Calculated properties

When gaseous LaHEt (name: ethylhydridolanthanum) is calculated with ωB97M-V//ωB97X-D3(BJ) (remark: not checked against measurements), the adiabatic IP is 5.00 eV.
We ran CCSD(T)//ωB97X-D3(BJ) on gaseous FeO2 (name: iron dioxide) (remark: not checked against measurements; a large triples correction; a ground state's spin is unsure; lacks the spin-orbit correction) and found that its adiabatic ionisation energy to the rearranged cation is 10.33 eV.
When gaseous VCl2(NCO) (name: dichloro(isocyanato)vanadium) is calculated with ωB97M-V//ωB97X-D3(BJ) (remark: not checked against measurements), the adiabatic IP is 9.20 eV.
We ran CCSD(T)//ωB97X-D3(BJ) on gaseous MgBr2 (name: magnesium dibromide) (remark: not checked against measurements) and found that its adiabatic IP is 10.51 eV, its EA_v is 0.56 eV, its electron affinity (adiabatic) is 1.17 eV and its vertical detachment energy of the anion is 1.91 eV.
When gaseous TiCl2(O2CH) (name: dichloro(formato)titanium) is calculated with ωB97M-V//ωB97X-D3(BJ) (remark: not checked against measurements), the adiabatic IP is 8.49 eV.
When gaseous GeH3Br (name: bromogermane) is calculated with ωB97M-V//ωB97X-D3(BJ) (remark: not checked against measurements), the adiabatic IP is 10.15 eV, the electron affinity (adiabatic) is 0.41 eV and the vertical detachment energy of the anion is 2.24 eV.
We ran r²SCAN-D4//ωB97X-D3(BJ) on gaseous Si(O)HBr (name: bromohydridooxosilicon) (remark: the ion is at best metastable) and found that its adiabatic IP is 10.38 eV.
We ran ωB97M-V//ωB97X-D3(BJ) on gaseous ZrCl2(NSi2H6) (name: dichloro(disilylamido)zirconium) (remark: not checked against measurements) and found that its adiabatic ionisation energy to the rearranged cation is 6.43 eV.
We ran ωB97M-V//ωB97X-D3(BJ) on gaseous CH3NCCH3 (remark: not checked against measurements) and found that its adiabatic IP is 5.55 eV.
When gaseous CH3CF=CH2 (name: 2-fluoropropene) is calculated with r²SCAN-D4//ωB97X-D3(BJ), the adiabatic IP is 9.23 eV.
When gaseous Al(OH)2 (name: dihydroxoaluminium) is calculated with PBE0-D3(BJ)//ωB97X-D3(BJ) (remark: not checked against measurements; a structure keeps a stray imaginary mode), the adiabatic IP is 7.39 eV.
We ran r²SCAN-D4//ωB97X-D3(BJ) on gaseous AlBr3 (name: aluminium tribromide) and found that its adiabatic IP is 10.23 eV.
When gaseous GeHPh (name: hydrido(phenyl)germanium) is calculated with ωB97M-V//ωB97X-D3(BJ) (remark: not checked against measurements), the adiabatic IP is 8.02 eV.
When gaseous WMe3 (name: trimethyltungsten) is calculated with ωB97M-V//ωB97X-D3(BJ) (remark: not checked against measurements; a ground state's spin is unsure), the adiabatic IP is 6.92 eV.
When gaseous SnCl3(NEtMe) (name: trichloro(ethylmethylamido)tin) is calculated with ωB97M-V//ωB97X-D3(BJ) (remark: not checked against measurements; the ion is at best metastable), the adiabatic IP is 8.19 eV.
When gaseous Ga(CF3)3 (name: tris(trifluoromethyl)gallium) is calculated with ωB97M-V//ωB97X-D3(BJ) (remark: not checked against measurements), the adiabatic IP is 10.41 eV, the EA_v is 1.39 eV, the electron affinity (adiabatic) is 2.29 eV and the vertical detachment energy of the anion is 3.41 eV.
We ran ωB97M-V//ωB97X-D3(BJ) on gaseous CF3CF2CFCF (remark: not checked against measurements) and found that its adiabatic ionisation energy to the rearranged cation is 7.40 eV.
We ran r²SCAN-D4//ωB97X-D3(BJ) on gaseous borazine and found that its adiabatic IP is 9.73 eV.
We ran B2GP-PLYP-D3(BJ)//ωB97X-D3(BJ) on gaseous NH (name: imidogen) (remark: a ground state's spin is unsure) and found that its adiabatic IP is 13.52 eV.
We ran ωB97M-V//ωB97X-D3(BJ) on gaseous AuCl2 (name: gold dichloride) (remark: not checked against measurements; a ground state's spin is unsure) and found that its adiabatic IP is 10.83 eV.
When gaseous C2F3 (name: trifluorovinyl radical) is calculated with B2GP-PLYP-D3(BJ)//ωB97X-D3(BJ) (remark: a ground state's spin is unsure), the adiabatic IP is 9.93 eV.
We ran B2GP-PLYP-D3(BJ)//ωB97X-D3(BJ) on gaseous RuO3 (name: ruthenium trioxide) (remark: not checked against measurements; the double hybrid and the other functionals disagree; spin-contaminated) and found that its adiabatic IP is 12.92 eV and its vertical detachment energy of the anion is 2.29 eV.
When gaseous ZrF3(OMe2) (name: (dimethyl ether)trifluorozirconium) is calculated with ωB97M-V//ωB97X-D3(BJ) (remark: not checked against measurements), the adiabatic IP is 5.73 eV.
When gaseous CF3CHCCF3 is calculated with ωB97M-V//ωB97X-D3(BJ) (remark: not checked against measurements), the adiabatic IP is 9.65 eV.